DFT results

Q: What does PBE0-D3(BJ) give for gaseous AsMe2Ph?
A: The μ is 0.97 D, the HOMO level is -6.70 eV, the calculated HOMO-LUMO energy gap is 6.14 eV, the ZPE is 433.2 kJ/mol, the absolute entropy at 298 K (standard state) is 413 J/(mol K) and the calculated harmonic wavenumber of the strongest IR absorption band is 757 1/cm.

Task: estimate the PBEsol on HSE06 geometries result for the C_Si–Pt_Si pair in Si (charge -1, spin 1/2, about Cs symmetry, nucleus: Pt with 1 C at 2.19 Å and 3 Si at 2.34 to 2.40 Å, part of the defect and with the most spin).
Answer: Voronoi spin population of the atom 0.139 electrons

Task: estimate the PBEsol at r2SCAN's lattice result for the C_O–Hᵢ pair in monoclinic HfO₂ in P2₁/c, No. 14 (charge +1, at a 3-fold site of O, C1 symmetry, local vibrational mode: the highest of 3, mainly a stretch of C-H).
Answer: harmonic wavenumber 3012 1/cm

Task: estimate the DFT-PBEsol result for polar orthorhombic (Pca21) HfO2 with Ba on 3.12% of the cation sites and compensating vacancies on 1.56% of the O sites ((001) film at -2% biaxial strain, one quasi-random Hf31BaO63 cell) (remark: not checked against measurements).
Answer: direction-averaged clamped-strain static permittivity 21.0, low-frequency dielectric constant along the growth direction at constant strain 22.4, direction-averaged optical permittivity 5.14, low-frequency dielectric constant along [100], the long axis, at constant strain 18.9, static dielectric constant along b at fixed strain 21.8 and static k value along the polar c axis at fixed strain 22.4

Task: estimate the PBE0-D3(BJ) result for the gas-phase reaction Ba(iPr-amd)2 + H2O → Ba(OH)(iPr-amd) + HiPr-amd (iPr-amd: N,N'-diisopropylacetamidinato) (remark: not checked against measurements).
Answer: reaction enthalpy at 298 K 22.3 kJ/mol and molar reaction entropy Δ_rS_m at 298 K and 1 bar 83 J/(mol K)

Task: estimate the DFT (LDA) result for tetragonal P42/nmc ZrO₂ with Ce substituting 6.25% of the cations (lattice-matched to the polar phase's (001) plane under +2% biaxial strain, own minimum-energy orientation, cation disorder from a single Zr₃₀Ce₂O₆₄ SQS) (remark: not checked against measurements; the tetragonal cell is distorted, and is tetragonal only on average).
Answer: direction-averaged optical permittivity 5.37

Q: What does harmonic transition-state theory on RPBE//rev-vdW-DF2 give for the reaction ring-C6* → chain-C6* on Al/Co-terminated CoAl(110) (chain-C6: a chain of bare carbon atoms, ring-C6: a ring of bare carbon atoms)?
A: The log10(k_1/s⁻¹), forward step, T = 200 °C is 6.1, the log10(k_1/s⁻¹), forward step, T = 300 °C is 7.4, the log10(k_1/s⁻¹), forward step, T = 400 °C is 8.3 and the log10 k_r (s⁻¹) for the reverse reaction at 300 °C is -11.8.

Q: What does ωB97M-V//r2SCAN+rVV10 give for HF adsorbed on the hydroxylated anatase TiO₂ (001) surface (4.7 terminal OH nm⁻²) (coverage 0.78 per nm², reacted: split into F (on Ti) and H (on O), 1 F-H bond opened) (remark: not checked against measurements; the real surface's reconstruction is left out; other products may be lower)?
A: The energy of reactive adsorption from the gas phase, negative for exothermic adsorption is -1.09 eV.

Q: What does B2GP-PLYP-D3(BJ)//ωB97X-D3(BJ) give for the gas-phase dissociative electron attachment e⁻ + AlFBr → AlF + Br⁻ (remark: not checked against measurements)?
A: The 0 K thermochemical threshold energy is -0.99 eV.

Q: What does r2SCAN ΔSCF give for an added O atom (bonded to 2 Ti at 1.94 to 2.03 Å and 1 Hf at 1.99 Å; 1.7 Å into the monoclinic HfO2(010) from the electrode's outer plane) at interstitial O (1.7 Å into the monoclinic HfO2(010) from the electrode's outer plane) in a stack of O-enriched TiN(001)/monoclinic HfO₂(010)/TiN(001) heterostructure (O excess of 3.7 nm⁻²) (remark: atoms' shifts narrowly missed their lab check; one small model of the interface; includes a wider rearrangement of the stack; the oxide's binding energies are probably too high)?
A: The O 1s CEBE (zero at E_F, scale calibrated to one measured line) is 530.01 eV.

Task: estimate the scalar-relativistic MP2 result for the isolated neutral Be–Tc diatomic system (spin-polarized (unrestricted), lowest state found) (remark: less sure, as one determinant describes the pair poorly; unlike r2SCAN's).
Answer: difference between the numbers of majority- and minority-spin electrons at 2 Å 5

Task: estimate the HSE06 on r2SCAN+rVV10 geometries result for polar orthorhombic Hf₀.₅Zr₀.₅O₂ with Ti substituting for 6.25% of the cations ((111) layer biaxially strained by -3%, one Hf₁₅Zr₁₅Ti₂O₆₄ quasirandom cell, no configurational averaging) (remark: not checked against measurements).
Answer: calculated bandgap (counting any defect levels) 4.78 eV

Task: estimate the LC-ωPBE-D3(BJ)/SMD//B3LYP-D4 result for the aqueous cleavage of the Si-N bond of Si(OH)-NH at a corner of the cage Si4(NH)6, whose other corners bear H (a cluster model of silicon nitride) by HF2⁻ (3 further explicit waters, etchant at 1 mol/L, an alternative to the lowest path found, associative path) (remark: this method missed its lab check; ωB97M-V's Si-N barriers are far below those from measured etch rates).
Answer: activation free energy at 25 °C (largest rise from the reactants or any earlier minimum) 35.2 kJ/mol

Q: What does r2SCAN + SOC + Boltzmann transport with a constant mean free path give for Nb₃Bi in Pm3̄n, No. 223 (after r2SCAN structural relaxation) (remark: not checked against measurements)?
A: The orbital magnetoresistance with the field perpendicular to the current (three-axis average, field × mean free path = 100 T nm) is 5.9 %, the orbital magnetoresistance with the field perpendicular to the current (three-axis average, field × mean free path = 1000 T nm) is 120 %, the longitudinal orbital MR (three-axis average, field × mean free path = 100 T nm) is 2.2 % and the longitudinal orbital MR (three-axis average, field × mean free path = 1000 T nm) is 28 %.

Q: What does DFT-r2SCAN give for an O atom (bonded to 3 In; 2.10 Å from the defect) at an O vacancy (charge +2; the missing O was bonded to 3 In; nearest metals In at 2.2 Å, In at 2.4 Å, In at 2.6 Å, In at 3.2 Å and In at 3.6 Å) in amorphous In2O3 (remark: such values missed their lab check; a learned potential made the glass)?
A: The ¹⁷O quadrupole coupling constant (C_Q) is -4.18 MHz and the quadrupole asymmetry parameter η is 0.78.

Task: estimate the detailed balance with unit sticking on optB88-vdW//rev-vdW-DF2 result for HN(CH₃)₂(ads) on CoSi₂(110) with Co/Si termination (remark: the same calculation in rev-vdW-DF2 missed its lab check on binding energies).
Answer: log10 of the desorption rate constant in s⁻¹ at 200 °C 4.5, log10 of the desorption rate constant in s⁻¹ at 300 °C 6.6 and log10 of the desorption rate constant in s⁻¹ at 400 °C 8.1

Q: What does r2SCAN on an unrelaxed geometry taken from a crystal give for gaseous V(thd)2O (from the crystal with space group P21, 2 formula units per primitive cell, an ordered model of a disordered crystal)?
A: The energy of the S = 3/2 state relative to the S = 1/2 state is 285 kJ/mol.

Task: estimate the DFT-PBEsol result for C solute at the Σ9(221)[11̄0] STGB in bcc Mo (1 solute atom per 0.89 nm²) (remark: only its sign in r2SCAN was checked against measurements).
Answer: Rice-Wang ΔW_sep per solute, most favorable free-surface site on either side of the fracture (< 0 embrittling) 0.64 eV

Task: estimate the ωB97M-V//ωB97X-D3(BJ) result for the reactant complex of the gas-phase ligand exchange RhCp(CO)2 + AlCl3 → RhCl(CO)2 + AlCpCl2 (multiplicity: singlet) (remark: not checked against measurements).
Answer: ΔH_298 with respect to the isolated reactants -112.6 kJ/mol

Task: estimate the detailed balance with unit sticking on r2SCAN+rVV10//rev-vdW-DF2 result for C₂H₆ adsorbed on θ-CuAl₂(001) with Al termination (remark: the same calculation in rev-vdW-DF2 missed its lab check on binding energies).
Answer: log10 of the desorption rate constant in s⁻¹ at 200 °C 11.8, log10 of the desorption rate constant in s⁻¹ at 300 °C 12.0 and log10 of the desorption rate constant in s⁻¹ at 400 °C 12.1

Task: estimate the collision theory for hard spheres 5 Å across result for the gas-phase oxidative addition Ru(chd)(CO)2 + Si2H6 → Ru(SiH3)2(chd)(CO)2 (chd: 1,3-cyclohexadiene) (remark: not checked against measurements; no saddle was found, and the real rate may be far lower; may be far slower at low pressure).
Answer: upper bound on log10 k_HPL at 100 °C (k in cm³/molecule/s) -9.5, upper bound on log10 k_HPL at 200 °C (k in cm³/molecule/s) -9.5, upper bound on log10 k_HPL at 300 °C (k in cm³/molecule/s) -9.4 and upper bound on log10 k_HPL at 400 °C (k in cm³/molecule/s) -9.4

Task: estimate the HSE06 ΔSCF on r2SCAN geometries result for a Ru_Al center in α-Al₂O₃ in R3̄c, No. 167 (charge -1, atom: Al with 6 O at 1.80 to 2.00 Å, 3.3 Å from the defect) (remark: such values missed their lab check, which had only other elements).
Answer: ΔE_B(Al 2p) relative to the perfect crystal -0.54 eV

Q: What does transition-state theory on r2SCAN+rVV10 give for the reaction Si-N + H2S → Si-SH + H-N of one molecule with one Si-N bond in Si₃N₄ glass (for one representative 1.65 Å Si–N bond, attacked Si coordinated by 4 N, leaving N by 2 Si, Si–N–Si angle 129°) (remark: not checked against measurements; a learned potential made the glass; other bonds change too; may be several orders of magnitude too high; the highest of 2 saddles; the attacked bond doesn't fully break; the search may have missed a lower form; no tunnelling or back reaction)?
A: The log10 of the first-order rate constant in s⁻¹ at 25 °C for a molecule adjacent to the bond is 0.8 and the log10(r/s⁻¹) for the per-bond rate r at 25 °C and an equilibrium gas pressure of 1 bar is -78.3.

Task: estimate the r2SCAN+rVV10//rev-vdW-DF2 result for the dissociation of adsorbed CHCCCHC into adsorbed CHCC and CHC on Si-terminated C49 TiSi₂(021) (lattice parameters a < c < b) (remark: the same calculation in rev-vdW-DF2 missed its lab check; the surface itself rearranges).
Answer: activation energy from the adsorbed reactant 1.19 eV

Q: What does scalar-relativistic Hartree-Fock give for the isolated neutral Ne–Mn diatomic system (lowest-lying state found, measured from the free-atom dissociation limit) (remark: not checked against measurements)?
A: The interatomic potential at 0.125 Å is 12104.4 eV, the interatomic potential at 0.15 Å is 8759.8 eV, the interatomic potential at 0.2 Å is 4984.9 eV, the interatomic potential at 0.25 Å is 3108.9 eV, the interatomic potential at 0.3 Å is 2090.5 eV and the interatomic potential at 0.35 Å is 1473.9 eV.

Q: What does DFT-PBEsol give for rutile TiO₂ ((101) film strained 50% of the way to the lattice of MoO2, space group P1, the ideal rutile cell's axes, single domain at 0 K and fixed strain) (remark: the same calculation in r2SCAN+rVV10 missed its lab check; undoped rutile TiO2 comes out much too soft)?
A: The avg. static dielectric constant κ is 253, the out-of-plane ε(0) is 289, the zero-frequency relative permittivity along a is 147, the total (electronic + ionic) dielectric constant along b is 168 and the static dielectric tensor component ε_cc is 443.

Q: What does r2SCAN+rVV10 give for an inhibitor layer of isopropanol (bound by iPrOH → C3H7O* + ½ H2) on bare W(110) (1.48 nm² cell, 0.7 molecules per nm²)?
A: The fraction of surface area covered by the molecules' vdW spheres is 0.16, the maximum pinhole diameter is 9.2 Å and the average adsorbate height above the surface (to the top atom of each molecule) is 4.5 Å.

Q: What does ωB97X-D3(BJ) give for the product complex of the gas-phase protolysis Pt(CH3)2(cod) + HCOOH → Pt(HCOO)(CH3)(cod) + CH4 (singlet; cod: 1,5-cyclooctadiene)?
A: The Pt–C distance (bond broken in the reaction) is 3.94 Å, the Mayer bond order of the Pt–C bond broken in the reaction is 0.05, the H–O distance (bond broken in the reaction) is 3.89 Å, the Mayer bond order of the H–O bond broken in the reaction is 0.00, the Pt-O internuclear distance for the bond formed in going from reactants to products is 2.06 Å and the bond order (Mayer) of the Pt–O bond formed on going from reactants to products is 0.58.

Task: estimate the DFT-PBEsol result for a Clᵢ center in LuSi in Cmcm, No. 63 (remark: not checked against measurements).
Answer: ΔE_f relative to the most stable Cl site (Lu-rich limit set by E_f = 0 for a native defect) 3.14 eV, ΔE_f relative to the most stable Cl site (Si-rich limit set by E_f = 0 for a native defect) 0.51 eV and formation energy above that of the most favorable Cl site, for chemical potentials at the middle of their allowed range 1.37 eV

Q: What does DFT-PBEsol give for Pt₂NiGe in Fmmm, No. 69 (r2SCAN-optimized geometry with lattice parameters a < b < c)?
A: The areal ballistic conductance for transport normal to the (111) plane is 0.160 ×10¹⁵ S/m².

Task: estimate the optB88-vdW//rev-vdW-DF2 result for SiHCl3 adsorbed on Ru(0001) (remark: the same calculation in rev-vdW-DF2 missed its lab check on binding energies; some starts fell apart, so it may be short-lived).
Answer: harmonic Gibbs free energy of adsorption at 10 Pa and 200 °C 0.62 eV, harmonic Gibbs free energy of adsorption at 10 Pa and 300 °C 0.86 eV and harmonic Gibbs free energy of adsorption at 10 Pa and 400 °C 1.10 eV

Q: What does B2GP-PLYP-D3(BJ)//ωB97X-D3(BJ) give for the gas-phase dissociative ionization e⁻ + Al(NMe2) → Al + NMe2⁺ + 2 e⁻ (remark: not checked against measurements; a ground state's spin is unsure; the ion is taken intact, though it has a lower isomer)?
A: The 0 K thermochemical threshold energy is 12.59 eV.